DFT results

- Sb2AsSe2 (C2/m): the RPA on formation and cohesion (on r2SCAN's orbitals) RPA cohesive energy 2.80 eV/atom, formation energy from exact exchange plus RPA correlation (EXX+RPA) -0.20 eV/atom
- SrTe2 (I4/mcm): the RPA on formation and cohesion (on r2SCAN's orbitals) RPA cohesive energy 3.34 eV/atom, formation energy from exact exchange plus RPA correlation (EXX+RPA) -1.355 eV/atom
- Ba2PBr (R-3m): the RPA on formation and cohesion (on r2SCAN's orbitals) RPA cohesive energy 3.85 eV/atom, formation energy from exact exchange plus RPA correlation (EXX+RPA) -1.83 eV/atom
- SrCaCuGe3 (Fmmm): the RPA on formation and cohesion (on r2SCAN's orbitals) RPA cohesive energy 3.54 eV/atom, formation energy from exact exchange plus RPA correlation (EXX+RPA) -0.55 eV/atom
- Co8Ni (I4/mmm): the RPA on formation and cohesion (on r2SCAN's orbitals) RPA cohesive energy 4.11 eV/atom
- Hf3GeC2 (P63/mmc): the RPA on formation and cohesion (on r2SCAN's orbitals) RPA cohesive energy 7.13 eV/atom, formation energy from exact exchange plus RPA correlation (EXX+RPA) -0.95 eV/atom
- alpha-pentatantalum trisilicide: the RPA on formation and cohesion (on r2SCAN's orbitals) RPA cohesive energy 7.32 eV/atom, formation energy from exact exchange plus RPA correlation (EXX+RPA) -0.603 eV/atom [experiment: formation enthalpy -335 kJ/mol (298 K)]
- chalcopyrite copper gallium disulfide: the RPA on formation and cohesion (on r2SCAN's orbitals) RPA cohesive energy 3.61 eV/atom, formation energy from exact exchange plus RPA correlation (EXX+RPA) -0.74 eV/atom
- HfZrSeS5 (Pm): the RPA on formation and cohesion (on r2SCAN's orbitals) RPA cohesive energy 4.89 eV/atom
- calcium copper ruthenate (CaCu3Ru4O12) (Im-3): the RPA on formation and cohesion (on r2SCAN's orbitals) RPA cohesive energy 4.52 eV/atom, formation energy from exact exchange plus RPA correlation (EXX+RPA) -1.16 eV/atom
- SrZn(CO3)2 (R-3): the RPA on formation and cohesion (on r2SCAN's orbitals) RPA cohesive energy 5.18 eV/atom, formation energy from exact exchange plus RPA correlation (EXX+RPA) -2.02 eV/atom
- LiBH3 (C2/m): the RPA on formation and cohesion (on r2SCAN's orbitals) RPA cohesive energy 3.15 eV/atom, formation energy from exact exchange plus RPA correlation (EXX+RPA) -0.353 eV/atom
- rock-salt CaS (Fm-3m): the RPA on formation and cohesion (on r2SCAN's orbitals) RPA cohesive energy 4.60 eV/atom, formation energy from exact exchange plus RPA correlation (EXX+RPA) -2.45 eV/atom [experiment: cohesive energy 4.85 eV per atom (rock-salt), formation enthalpy -465 kJ/mol (298 K)]
- Nb2TcOs (Fm-3m): the RPA on formation and cohesion (on r2SCAN's orbitals) RPA cohesive energy 7.68 eV/atom, formation energy from exact exchange plus RPA correlation (EXX+RPA) -0.30 eV/atom
- Al5As3Se3 (Pmm2): the RPA on formation and cohesion (on r2SCAN's orbitals) RPA cohesive energy 3.73 eV/atom, formation energy from exact exchange plus RPA correlation (EXX+RPA) -0.85 eV/atom
- Y3Rh2Cu (P-3m1): the RPA on formation and cohesion (on r2SCAN's orbitals) RPA cohesive energy 5.25 eV/atom, formation energy from exact exchange plus RPA correlation (EXX+RPA) -0.69 eV/atom
- Cu3Au-type Ni3In: the RPA on formation and cohesion (on r2SCAN's orbitals) RPA cohesive energy 3.89 eV/atom
- dititanium nitride (Ti2N) (P4/nmm): the RPA on formation and cohesion (on r2SCAN's orbitals) RPA cohesive energy 5.91 eV/atom
- GeTe3 (Pmm2): the RPA on formation and cohesion (on r2SCAN's orbitals) RPA cohesive energy 2.52 eV/atom, formation energy from exact exchange plus RPA correlation (EXX+RPA) 0.11 eV/atom
- CaRh6Si3As (P-6m2): the RPA on formation and cohesion (on r2SCAN's orbitals) RPA cohesive energy 5.47 eV/atom
- barium zinc oxide (BaZnO2) (P3121): the RPA on formation and cohesion (on r2SCAN's orbitals) RPA cohesive energy 4.27 eV/atom, formation energy from exact exchange plus RPA correlation (EXX+RPA) -2.32 eV/atom
- Ra6Ca7H26 (C2/m): the RPA on formation and cohesion (on r2SCAN's orbitals) RPA cohesive energy 2.56 eV/atom, formation energy from exact exchange plus RPA correlation (EXX+RPA) -0.52 eV/atom
- cotunnite-type CaH2 (Pnma): the RPA on formation and cohesion (on r2SCAN's orbitals) RPA cohesive energy 2.71 eV/atom, formation energy from exact exchange plus RPA correlation (EXX+RPA) -0.64 eV/atom [experiment: cohesive energy 2.75 eV per atom, formation enthalpy -188.7 kJ/mol (orthorhombic, 298 K)]
- cubic spinel zinc indate: the RPA on formation and cohesion (on r2SCAN's orbitals) RPA cohesive energy 4.07 eV/atom
- alpha-moly disilicide: the RPA on formation and cohesion (on r2SCAN's orbitals) RPA cohesive energy 5.53 eV/atom, formation energy from exact exchange plus RPA correlation (EXX+RPA) -0.44 eV/atom [experiment: formation enthalpy -132 kJ/mol]
- PbAl2O5 (Cmcm): the RPA on formation and cohesion (on r2SCAN's orbitals) RPA cohesive energy 5.07 eV/atom, formation energy from exact exchange plus RPA correlation (EXX+RPA) -2.36 eV/atom
- hexagonal MnNiGe: the RPA on formation and cohesion (on r2SCAN's orbitals) RPA cohesive energy 3.83 eV/atom
- Sc2Ni6B (Fm-3m): the RPA on formation and cohesion (on r2SCAN's orbitals) RPA cohesive energy 4.78 eV/atom, formation energy from exact exchange plus RPA correlation (EXX+RPA) -0.45 eV/atom